Within r2SCAN+rVV10, an isolated slab with 10 metal-atom layers built from bulk P21/c Hf0.5Zr0.5O2 in the (111) orientation (alternating Hf and Zr planes, bare surfaces) (remark: not checked against measurements) is found to have a surface stress component parallel to the 7.29 Å lattice vector (positive = tensile) of 4.65 N/m, a tension-positive surface stress at right angles to the cell's 7.29 Å side of 1.92 N/m and a shear surface stress abs(f12) (axis 1 along the 7.29 Å lattice vector) of 1.41 N/m.